First-principles data

Compound  System  Theory  Remark  Computed energy band gap [eV]
rhombohedrally stacked 3L-InSe in the AbbA BccB CaaC configuration  sites labeled bottom to top, uppercase for anions and lowercase for cations  HSE06 on r2SCAN+rVV10 geometries  not checked against measurements  1.63
Ga2S3 (monolayer, structure type α-In2Se3)  biaxial strain of +2%, optimized from a polar starting geometry, lower metal four-coordinate and upper metal six-coordinate  HSE06 on r2SCAN+rVV10 geometries  not checked against measurements  2.57